r2SCAN+rVV10 gives the band of the antisymmetric Si-H stretch of SiH3 bonded to Si (mixed with the antisymmetric Si-H stretch of SiH3 bonded to C; one mode per cell) at the reacting site after the step Si2H6(g) → SiH3* + SiH3* (at the two atoms of one dimer (bare Si and bare C)) on Si(001)-(2×1):H surface (termination intact outside the sites involved) (cell covering 2.4 square nanometres) (remark: the product may have lower forms) a vibrational frequency in the harmonic approximation of 2208 cm^-1, an anharmonic wavenumber estimated from a Morse potential of 2131 cm^-1 and a harmonic wavenumber with deuterium substituted for hydrogen of 1595 cm^-1. PBEsol on rescaled r2SCAN geometries gives one argon atom introduced into the amorphous MoN structure (in one cell, at the highest saddle of the easiest endless path, with nearby atoms Mo 2.30, N 2.39, N 2.42, Mo 2.50, N 2.51 Å away, without zero-point energy) (remark: not checked against measurements; a saddle's energy may be too low, if the glass itself settled; for H in metallic glasses such barriers are mostly above the measured ones; a learned potential made the glass) an activation energy of permeation per atom, from Ar gas of 7.47 eV. r2SCAN+rVV10 predicts that a free-standing (111)-cut slab of CaF₂-type CeO₂ (Fm-3m) containing 6 cation planes (1×2 in-plane supercell, unpassivated) (remark: not checked against measurements) has a CN_eff (cation layer 1 from the surface, two-face average) of 7.0, a CN_eff (cation layer 2 from the surface, two-face average) of 8.0 and a CN_eff (cation layer 3 from the surface, two-face average) of 8.0. r2SCAN meta-GGA predicts that a Zn atom (bonded to 4 O; 3.29 Å from the defect) at an O vacancy holding one H (charge -1; as H on metal; the missing O was bonded to 3 In; nearest metals In at 1.8 Å, In at 2.1 Å, In at 2.7 Å, In at 3.5 Å and In at 3.6 Å) in amorphous indium-zinc oxide (2:1 In:Zn) (remark: not checked against measurements; a learned potential made the glass; it may ionize in a larger cell; metals trap two of the electrons, and in HSE06 such forms are almost never as stable as charge +1; without the cell's charged background, about 0.2 eV higher per unit of positive charge; with the core hole its sign may differ) has an initial-state ΔBE(Zn 1s) vs. the Zn mean in the defect-free film of -0.07 eV and a defect-induced initial-state shift in the Zn 1s binding energy of the same atom of -0.06 eV. RPBE on rescaled r2SCAN geometries gives a free-standing [111] NW (diameter 0.43 nm) of tantalum carbide in No. 225 (modeled as a periodic Ta₅C₅ cell of 10 atoms) (remark: not checked against measurements; partly reconstructed from the ideal cut; run without spin, though it may be magnetic) an energy per atom relative to the bulk crystal at 0 K of 2.048 eV atom⁻¹ and a (E − E_bulk)/A at 0 K (A the nominal surface area) of 3.11 J/m^2. rev-vdW-DF2 gives the band of the O-H stretch of hydrogen-bonded OH bonded to Hf and Si (one mode per cell) at the reacting site before the step O-HfCl3* + HCOOH → O-HfCl2(O2CH)* + HCl (earlier: HfCl4 binds at O-H and loses Cl as HCl) on α-cristobalite SiO₂(101) slab bearing 4.9 single silanols (≡Si-OH) per square nanometer of surface (cell covering 1.6 square nanometres) a mean length of the bonds involved in the stretch of 0.990 Å. r2SCAN+rVV10 gives Ag_3/(2×1)-O/Mo(110) (θ_O = 0.5 ML, O at 3-fold hollow sites) (lowest-energy structure found, unreacted with the surface) (remark: this method missed its lab check) a binding energy per atom relative to isolated adatoms (positive = bound) of 0.19 eV, an energy per atom relative to the bulk metal of 0.59 eV and a cluster binding energy per atom with respect to atoms in vacuum (> 0 if bound) of 2.58 eV. HSE06 on r2SCAN geometries predicts that an O atom (of a hydroxyl; neighbours Zn at 1.97 Å (which has 4 O), Zn at 2.19 Å (5 O); H at 0.976 Å; 0.98 Å from the defect) at interstitial H (charge -1; as a hydroxyl; nearest metals Zn at 2.4 Å, Zn at 2.5 Å, Zn at 2.5 Å, Zn at 2.5 Å and In at 3.1 Å) in amorphous indium-zinc oxide (1:2 In:Zn) (remark: such values missed their lab check; a learned potential made the glass; it may ionize in a larger cell; metals trap two of the electrons, and in HSE06 such forms are almost never as stable as charge +1; includes a lasting rearrangement of the glass) has a ¹⁷O quadrupolar coupling constant C_Q of -5.53 MHz and a quadrupolar asymmetry of 0.70.